DFT results

PBEsol predicts that the band of the umbrella of CH3 bonded to Si (3 modes per cell) at the reacting site before the step O-SiMe3* + InMe3 → O-InMe2* + SiMe4 (earlier: SiMe3(NMe2) binds at O-H and loses NMe2 as HNMe2) on α-cristobalite SiO2(101) with 4.9 single silanols per nm² (1.6 nm² cell) (remark: not checked against measurements) has an integrated IR absorption intensity per cell, polarised along the surface normal of 19 km/mol.